Calculated properties

GGA-PBEsol run on Ru₅Ni (P4/mmm) finished: volume = 12.9 Å³/atom
PBEsol+DMFT run on Ti₂TaPb (P4/mmm) finished: largest lasting moment of a d shell in the paramagnet = 0.115 μB, largest instantaneous moment of a d shell = 1.641 μB, mass enhancement of the quasiparticles = 1.133
r²SCAN run on ordered ZnS₀.₅Se₀.₂₅Te₀.₂₅ (Pm), -1.6% [100] uniaxial strain finished: lattice constant a = 6.433 Å, lattice constant b = 4.002 Å, lattice constant c = 6.921 Å, density = 4.960 g/cm³, mean distance to the nearest neighbour = 2.382 Å, shortest distance from Te to its first shell of neighbours = 2.572 Å
OFR2 run on TiMo3 (Immm) finished: volume = 15.4 Å³/atom
r²SCAN run on TaPd₃ (R3̄m) finished: lattice constant a = 5.568 Å, lattice constant c = 6.830 Å, density = 13.59 g/cm³, mean distance to the nearest neighbour = 2.784 Å, mean distance from Ta to its 12 nearest neighbours = 2.785 Å
PET-OMat-S (machine-learned potential) run on Zn₅Sn₃Se₈ (R3̄m) finished: lowest optical phonon at the zone centre (negative if imaginary) = -55.52 cm⁻¹
LDA run on ordered In₀.₈Al₀.₂P (Imm2) (remark: doubtful: it includes the strain energy of another functional's geometry) finished: formation energy = -0.29 eV/atom
HSE06+D3 run on In₂TeS₄ (C2/m) finished: lowest optical phonon at the zone centre (negative if imaginary) = -107.1 cm⁻¹
GFN1-xTB (tight binding) run on Si (Ia-3), -1.6% biaxial strain in the (001) plane finished: energy relative to the unstrained cell = 4.986 meV/atom, mean in-plane stress, positive in tension = -2.603 GPa
HISS run on BaIn₂PbO₆ (R3̄) (remark: without LO-TO splitting) finished: highest zone-center phonon frequency = 561 cm-1
r2SCAN+rVV10 run on Pt3S4Se2 (C2/m) finished: calculated band gap = 0.44 eV
HSE run on Hg₃TeS₂ (C2) finished: calculated band gap = 2.20 eV
PET-OMAD-S (machine-learned potential) run on Sc2C (Fd-3m) finished: bulk modulus = 75 GPa
HSE run on LiZrRuSb (F-43m) finished: volume = 16.2 Å³/atom
HSE run on Ti₂InC MAX phase, under biaxial strain of +3.6% in the (101̄0) plane, other dimensions fixed finished: density of states within about 0.2 eV of the Fermi level = 0.235 states/eV per atom
r²SCAN run on PbSnSe₂ (P4/mmm) (remark: without LO-TO splitting) finished: highest zone-center phonon frequency = 89 cm-1
EAM (force field) run on Ag₂Cu₃ (R3̄m) finished: lowest optical phonon at the zone centre (negative if imaginary) = 17.73 cm⁻¹
PBE0-1/3+SOC run on BiTeF (P6₃mc), (0001) plane strained biaxially by -1% (remark: doubtful: the step to a band edge, which was taken from another method's bands, may not hold here) finished: calculated band gap = 2.16 eV
GGA-PBEsol run on Ag2HgGeSe2Te2 (Fmm2), -3% uniaxial strain along [100] finished: lowest optical phonon at the zone centre (negative if imaginary) = 15.10 cm⁻¹
WC run on ordered Sr₂OI₀.₅Br₁.₅ (Cm) finished: energy of mixing from Sr2OI2 and Sr2OBr2 in the Ibam structure = 7.848 meV/atom
r²SCAN run on GaB₂N₂P (I4̄m2), (110) plane strained biaxially by -1% finished: calculated smallest direct gap = 1.151 eV
SevenNet-0+D3(BJ) (machine-learned potential) run on Ba2CaB2Te2Se4 (P-1) (remark: without LO-TO splitting) finished: highest zone-center phonon frequency = 647 cm-1
PBEsol0 run on HfTi2Fe3Al6 (Imm2), on the lattice of HfTi2Ru3Al6 finished: calculated band gap = 1.48 eV
HSE run on MgAl₂SnAs₄ (I4̄2m) finished: calculated band gap = 1.90 eV
GGA-PBEsol run on NbWRu6Si4 (I4/mmm), -0.5% uniaxial strain along [001] finished: mean transverse strain = 0.155 %
HSE run on Mo₂IrRh (P4/mmm), under biaxial strain of +2.4% in the (001) plane, other dimensions fixed finished: calculated band gap = 0.00 eV
HISS run on TiNiAl (P6₃/mmc) finished: density of states within about 0.2 eV of the Fermi level = 0.414 states/eV per atom
r²SCAN run on InAl₂Ga₃N₆ (P1) finished: volume = 11.6 Å³/atom
r²SCAN run on bixbyite In₂O₃ (Ia3̄), under biaxial strain of +3% in the (111) plane, other dimensions fixed finished: lowest optical phonon at the zone centre (negative if imaginary) = 99.04 cm⁻¹, mean electronic relative permittivity = 4.546, long-wavelength refractive index (mean over directions) = 2.132; vs expt.: unstrained In2O3 (Ia-3): electronic permittivity 3.95, refractive index 1.95 (at 1250 nm)
r²SCAN run on RbAgAlF₆ (C2), cell parameters taken from RbAgGaF₆ (remark: doubtful: the average over energy may be far from the value at the Fermi level itself, and can even change the other way) finished: density of states within about 0.2 eV of the Fermi level = 0.618 states/eV per atom
GGA-PBEsol run on Cd₃WN₄ (I4̄2m) (remark: doubtful) finished: hole mass (harmonic mean over directions) = 0.832 m_e
GGA-PBEsol run on AgGaS₂ (R3m) finished: formation energy = -0.37 eV/atom; vs expt.: AgGaS2 (I-42d): formation enthalpy -302.8 kJ/mol, or -0.7846 eV/atom (298 K, EMF)